Simulation summary

We ran ωB97X-D3(BJ) on the gas-phase ligand exchange MoHCp(CO)3 + SiH2Cl2 → MoCpCl(CO)3 + SiH3Cl and found that its ΔS_rxn at 298 K and 1 bar is -6.2 J/(mol K) and its zero-point energy correction to the reaction enthalpy is -0.5 kJ/mol.
We ran ωB97X-D3(BJ) on gas-phase Ir(Me-amd)(CO)2 + NH2 -> Ir(CH3NC(CH3)NCH2)(CO)2 + NH3 (Me-amd: N,N'-dimethylacetamidinate) and found that its ΔS_rxn at 298 K and 1 bar is -16.5 J/(mol K) and its zero-point energy correction to the reaction enthalpy is 8.1 kJ/mol.
When the gas-phase abstraction Rh(MeCp)(chd) + Br → Rh(cyclo[CH2CHCHCHCHCH])(MeCp) + HBr (chd: 1,3-cyclohexadiene) is calculated with ωB97X-D3(BJ), the ΔS_rxn at 298 K and 1 bar is 38.2 J/(mol K) and the zero-point energy correction to the reaction enthalpy is -19.5 kJ/mol.
When the gas-phase conversion of SiHCl3 to SiCl3SCH3 via protonolysis by CH3SH with release of H2 is calculated with ωB97X-D3(BJ), the ΔS_rxn at 298 K and 1 bar is -41.8 J/(mol K) and the zero-point energy correction to the reaction enthalpy is -13.1 kJ/mol.
We ran ωB97X-D3(BJ) on the gas-phase protolysis RuOF4 + (CH3)3CNH2 → RuO((CH3)3CNH)F3 + HF and found that its ΔS_rxn at 298 K and 1 bar is -25.5 J/(mol K) and its zero-point energy correction to the reaction enthalpy is -6.4 kJ/mol.
We ran ωB97X-D3(BJ) on the gas-phase protolysis VCl4 + N2H4 → V(NH2NH)Cl3 + HCl and found that its ΔS_rxn at 298 K and 1 bar is -8.3 J/(mol K) and its zero-point energy correction to the reaction enthalpy is -10.0 kJ/mol.
We ran ωB97X-D3(BJ) on the gas-phase protolysis RhH(CO)4 + CH3C(O)OH → Rh(CH3C(O)O)(CO)4 + H2 and found that its ΔS_rxn at 298 K and 1 bar is -45.4 J/(mol K) and its zero-point energy correction to the reaction enthalpy is -21.5 kJ/mol.
We ran ωB97X-D3(BJ) on the gas-phase ligand exchange TaH(CH3)3Cl + AlH3 → TaH2(CH3)3 + AlH2Cl and found that its ΔS_rxn at 298 K and 1 bar is 30.4 J/(mol K) and its zero-point energy correction to the reaction enthalpy is -2.5 kJ/mol.
When the gas-phase conversion of Hf(NH2)I3 to Hf(NH2)2I2 via protonolysis by NH3 with release of HI is calculated with ωB97X-D3(BJ), the ΔS_rxn at 298 K and 1 bar is -7.9 J/(mol K) and the zero-point energy correction to the reaction enthalpy is -12.2 kJ/mol.
We ran ωB97X-D3(BJ) on the gas-phase reaction Hf(CH3O)3Cp + Si(NH2)4 → Hf(NHSi(NH2)3)(CH3O)3 + CpH (second reactant: a molecular model of an amino group; surface modeled: silicon nitride) (remark: the new group bends back onto the metal, which a surface may not allow) and found that its ΔS_rxn at 298 K and 1 bar is 12.4 J/(mol K).
We ran ωB97X-D3(BJ) on the gas-phase reaction Mo(MeCp)(CO)(NO) + C6H5OH → MoH(OC6H5)(MeCp)(CO)(NO) (second reactant: a molecular model of a phenolic hydroxyl; surface modeled: an oxidised carbon mask, or a resist) (remark: the path may end in a higher isomer of the product) and found that its ΔS_rxn at 298 K and 1 bar is -187.1 J/(mol K) and its zero-point energy correction to the reaction enthalpy is -4.1 kJ/mol.
We ran ωB97X-D3(BJ) on the gas-phase ligand exchange Sn(N(CH3)2)4 + Zn(C2H5)2 → Sn(N(CH3)2)3(C2H5) + Zn(N(CH3)2)(C2H5) and found that its ΔS_rxn at 298 K and 1 bar is 28.4 J/(mol K) and its zero-point energy correction to the reaction enthalpy is 0.4 kJ/mol.